## Al5InAs6 (Cm)
HSE06@PBE results
computed band gap: 2.06 eV

## tin carbide (P6₃mc)
WC results
computed band gap: 0.84 eV

## MnNiAl4 (I4/mmm)
optB88-vdW results
computed band gap: 0.00 eV

## HfTiO4 (I-4m2)
HSEsol results
computed band gap: 3.67 eV
expt.: HfTiO4 (orthorhombic, Pbcn): optical gap 3.42 eV (film, as deposited, indirect allowed transition, XPS Hf:Ti 0.48:0.52, optical absorption)